DFT results

| Compound | Case | Functional | Remark | Energy of charge state q minus the mean energy of states q−1 and q+1 (q is never stable when positive) [eV] |
|---|---|---|---|---|
| low-density non-crystalline InGaZnO4 (mass density 4.75 g/cm³) | O vacancy (charge +1; the missing O was bonded to 2 In and 1 Zn; nearest metals In at 2.1 Å, Zn at 2.5 Å, In at 2.5 Å, Ga at 3.1 Å and Ga at 3.6 Å) | HSE06 | not checked against measurements; a learned potential made the glass | 0.46 |
| amorphous form of Ga2O3 | O vacancy holding one H (charge 0; as H on metal; the missing O was bonded to 2 Ga; nearest metals Ga at 1.2 Å, Ga at 2.2 Å, Ga at 3.2 Å, Ga at 3.5 Å and Ga at 3.5 Å) | HSE06 | not checked against measurements; a learned potential made the glass | 1.85 |